DFT results

compound  symmetry  system  method  remark  heat of formation [eV atom⁻¹]
ordered Mg0.5Zn0.5Si0.5Ge0.5P2  #82  -  SCAN+rVV10  -  -0.4
ordered Cs1.5Rb0.5PdH2  #38  -  MACE-MPA-0 (machine-learned potential)  -  -0.3
Ti6SnPb  F4132  -  SevenNet-0 (machine-learned potential)  -  -0.2
RuSn  #221  -  r2SCAN+SOC  -  -0.1
Sc4GeO8  C2/m  -  PBEsol  -  -3.1
Pb4AtI7  #8  -  r2SCAN  doubtful: it includes the strain energy of another functional's geometry  -0.9
Ag2In2S3O  #6  -  SevenNet-l3i5 (machine-learned potential)  -  -0.5
PtPd2Te3Se3  #146  two-dimensional structure, 1L  r2SCAN+D3(BJ)  -  -0.2
Ti2Nb2GaC3  P63/mmc  -  HSE06  -  -0.8
SrPb2Se3  Immm  -  PET-MAD-S 1.6 (machine-learned potential)  -  -1.3
ZrInSn  Cmcm  -  HSE06  doubtful: it includes the strain energy of another functional's geometry  -0.4
VRu3Te6  #148  -  HSE06  -  -0.4
AuSn5P4  #139  -  LDA  doubtful: it includes the strain energy of another functional's geometry  -0.1
CdZnSnPbAs4  #82  -  r2SCAN  -  -0.2
Au2CuSn3  #63  -  PET-OMAD-S (machine-learned potential)  -  -0.1
Zn3Sb2O6  P21/c  -  r2SCAN  -  -1.5